Simulation summary

compound	symmetry	functional	result
Ca₂YbSb₂	P3̄m1	r²SCAN+rVV10	ΔE_f -1.1 eV/atom
La₂PtCuZn₄	Amm2	DFT (r2SCAN)	absorptive part of the interband relative permittivity at 0.5 eV 87; absorptive part of the interband relative permittivity at 0.75 eV 47; absorptive part of the interband relative permittivity at 1 eV 34; absorptive part of the interband relative permittivity at 1.25 eV 26; absorptive part of the interband relative permittivity at 1.5 eV 22; absorptive part of the interband relative permittivity at 2 eV 24